Simulation summary

- polar orthorhombic (Pca21) HfO2 with La on 3.12% of the cation sites and H on 1.56% of the anion sites, stress-free, one quasi-random Hf31LaO63H cell: r²SCAN+rVV10 average Bader charge of La 2.12 e, average Bader charge of Hf 2.73 e, average Bader charge of O -1.37 e, average Bader charge of H -0.63 e